Computed values

formula	symmetry	theory	result
tetragonal AlAg15Mg4	P4/mmm	DFT (r2SCAN)	states at the Fermi level per eV per atom of its element (Ag 4d) 0.042; states at the Fermi level per eV per atom of its element (Al 3p) 0.60
Sr3In2O5Br2	I4/mmm	r²SCAN+rVV10	distance to the next valence band 0.00 eV
cubic PaFr2At6	Fm-3m	r²SCAN+rVV10	field gradient Vzz (Fr) 0.00 ×10²¹ V/m²; field gradient Vzz (At) 17.2 ×10²¹ V/m²; field gradient's asymmetry (At) 0.00
orthorhombic ordered ScPt2Sn0.5Si0.5	Amm2	DFT (r2SCAN)	colour CIELAB (L*) 75; colour CIELAB (a*) -2; colour CIELAB (b*) 3; colour CIELAB (C*) 3